DFT results

ordered W0.5Mo0.5Se2, atomically thin sheet by HSE06@PBE -> electron affinity χ 3.42 eV
bismuth telluride, atomically thin sheet, +1% biaxial strain in its plane by HSE03 -> ionisation energy 5.70 eV
tetragonal Mg2Co3Ni3C2 (No. 115) by PET-OMat-S (machine-learned potential) -> E_f -0.12 eV/atom
TaTi3Si4 (Pmmm), +2% uniaxial strain along [001] by PW91 -> density of electronic states g(E) within roughly 0.2 eV on either side of the Fermi level 0.545 states/eV per atom
rhombohedral ordered Ge1.5Si1.5N4 (No. 146) by PET-MAD-S 1.6 (machine-learned potential) -> C44 116.3 GPa, isotropic Poisson ratio (VRH) 0.269, empirical-model Hv 20.09 GPa, speed of sound (longitudinal, polycrystalline) 9.425 km/s, polycrystalline transverse sound velocity 5.296 km/s, Θ_D (elastic) 805.0 K
CaHoPd2 (Fm-3m), +3% biaxial strain in the (001) plane by DFT-PBEsol (remark: not the ground state) -> net spin moment 0.90 μB/atom
monoclinic AgCrSnS4 (No. 10) by DFT-PBE (remark: doubtful) -> density of electronic states g(E) within roughly 0.2 eV on either side of the Fermi level 0.071 states/eV per atom, spin polarisation in the vicinity of the Fermi level 33.80 %
hexagonal silicon carbide (No. 186), +0.8% biaxial strain in the (0001) plane by GFN1-xTB (tight binding) -> conduction-band effective mass 0.58 m0 [experimental value: unstrained SiC (α, P63mc): electron mass 0.62 m_e (weighted average over directions)]